First-principles data

La2O3(0001) (hexagonal, hydroxylated, 10.0 OH/nm²), reaction O-H* + HfCl4 → O-HfCl3* + HCl, 1.20 nm² supercell | r2SCAN+rVV10 (remark: other bonds change too; the slab has a lower form; the surface has many forms, and lower ones may exist) | interatomic distance across the newly formed Hf–O bond in the relaxed product 1.99 Å
C (No. 227), substitutional Cl (ClC), q = +1 | PBEsol (remark: from a small supercell, whose images affect the defect strongly; the force constants are rough) | longitudinal force constant ΦL(Cl–C) for the 3 C atoms nearest to Cl 6.9 eV/Å² | k_stretch(Cl–C) for the 4th nearest C 7.7 eV/Å²
H2O on the 2×1 reconstructed Si(100) surface terminated by one H per dimer atom, intact molecule, surface coverage 0.85 nm^-2 | RPA@PBEsol//r2SCAN+rVV10 (remark: not checked against measurements) | Ead (negative values indicate attraction to the surface) -0.14 eV
cubic AlP, P-site Cl (ClP), charge +2, defect conc. 1E20 cm-3, w/o free-carrier scattering | HSE06 (partly with r2SCAN force constants) + T-matrix and Boltzmann transport (remark: the same calculation in r2SCAN missed its lab check on dopants that give free carriers; the defect's scattering is probably a little low) | phonon thermal conductivity at 300 K with defect-induced force-constant changes but no mass difference 51.0 W/(m·K)
an intermediate of the gas-phase ligand exchange Pt(acac)2 + SiH2Cl2 → Pt(acac)Cl + SiH2ClOC(CH3)(CHC(CH3)(O)), singlet, with both the old and the new bonds; acac: acetylacetonate | ωB97X-D3(BJ) | relative entropy at 298 K and 1 bar (vs. separated reactants) -173.1 J/(mol K) | Σq_Hirshfeld (atoms of reactant 1) 0.29 e
the gas-phase dissociation P2H4 → PH2PH + H, parent molecule: diphosphane | PBE0-D3(BJ)//ωB97X-D3(BJ) (remark: not checked against measurements) | bond strength (BDE, 0 K) 3.18 eV
an O vacancy holding one H in amorphous In-Ga oxide (In:Ga = 1:1), charge +1, with H bonded to Ga at 1.56 Å, In at 2.05 Å, and 2.37 Å from the nearest O | r2SCAN (remark: a learned potential made the glass; this method's wavenumbers just missed their lab check) | top harmonic frequency among the H vibrations 1991 1/cm | QTAIM charge of H -0.44 e
gaseous SiOBr2, name: dibromooxosilicon | PBE0-D3(BJ)//ωB97X-D3(BJ) | vertical ionization energy 10.65 eV | adiabatic ionization energy 10.20 eV
SiC (P63mc), 4H polytype, in shear on (0001) along [2-1-10], other stresses relaxed | r2SCAN (remark: not checked against measurements) | critical engineering shear strain at the stress peak 31.5 %
thermal ALD of IrAl on Al/Ir-terminated IrAl(110) from Ir(CH2CHCH2)(CO)3, then Al(C2H5)3, doses: 10 Pa for 2 s then 100 Pa for 10 s, with 5 s purges | a mean-field microkinetic model on rev-vdW-DF2 (worse than guessing on published processes) (remark: this model missed its lab check; growth from the precursor alone may be false; the model has no sink for the precursor's carbon, so any that stays limits growth; no growth of IrAl, with solid C favoured; that may be false, as this functional puts deposition too far uphill; not yet steady) | net growth per cycle (GPC) of Al at 100 °C 0.00 atoms/nm² | net growth per cycle (GPC) of Ir at 100 °C 0.022 atoms/nm² | net growth per cycle (GPC) of Al at 200 °C 0.023 atoms/nm² | net growth per cycle (GPC) of Ir at 200 °C 0.00 atoms/nm² | net growth per cycle (GPC) of Al at 300 °C 0.026 atoms/nm² | net growth per cycle (GPC) of Ir at 300 °C 0.086 atoms/nm²
otherwise H-passivated Si(001)-2×1 surface with Ge as the topmost atomic layer, reaction Cl* + H* → HCl(g) (recombinative desorption; both atoms leave one Ge atom) with both atoms from the first of two neighbouring top atoms that aren't dimerised (GeH-Cl and GeH-H), 2.36 nm² surface cell | transition-state theory on HSE06-D3(BJ)//r2SCAN+rVV10 (remark: r2SCAN+rVV10 missed its lab check on barriers) | log10 of k in 1/s for the activated step at a temperature of 400 °C -0.4 | log10 of k in 1/s for the activated step at a temperature of 600 °C 2.9 | log10 of k in 1/s for the activated step at a temperature of 800 °C 5.0 | log10 of k in 1/s for the activated step at a temperature of 1000 °C 6.4
OH- and NH-terminated β-Si3N4(0001) (6.0 OH/nm², 6.0 NH/nm²), tetrakis(dimethylamido)hafnium adsorbed, 1.50 nm² supercell | transition-state theory on HSE06-D3(BJ)//r2SCAN+rVV10 (remark: not checked against measurements; the slab has a lower form) | kB T² d ln k_des/dT for molecular desorption at 250 °C 0.94 eV | log10[k_des,mol (s⁻¹)] at 150 °C 9.4 | log10[k_des,mol (s⁻¹)] at 250 °C 11.6 | log10[k_des,mol (s⁻¹)] at 350 °C 13.0